DFT results

At the DFT (r2SCAN) level, bulk InAs (F-43m) in which 3.12% of the arsenic sites are occupied by chlorine (impurity density 5.6×10²⁰ cm⁻³) (periodic array of neutral dopants, at the undoped r2SCAN+rVV10 lattice, site symmetry mm2) (remark: not checked against measurements; the host is distorted throughout the cell) shows a mean nearest-neighbor distance of Cl of 2.894 Å, a shortest nearest-neighbor distance of Cl of 2.606 Å, a longest nearest-neighbor distance of Cl of 3.183 Å, a displacement of Cl from the lattice site of 1.14 Å, a mean nearest-neighbor distance of the replaced atom in the undoped host of 2.634 Å and a mean linear lattice strain if the cell were freed of -0.022 %.
According to DFT (r2SCAN), GaN (hexagonal, P63mc) with 2.78% Cl occupancy on the N site (1.2×10²¹ cm⁻³) (neutral dopants in a periodic supercell, lattice constants fixed at the undoped r2SCAN values, 3m site symmetry) (remark: not checked against measurements) has a mean nearest-neighbor distance of Cl of 2.377 Å, a shortest nearest-neighbor distance of Cl of 2.368 Å, a longest nearest-neighbor distance of Cl of 2.406 Å, a displacement of Cl from the lattice site of 0.03 Å and a mean nearest-neighbor distance of the replaced atom in the undoped host of 1.948 Å.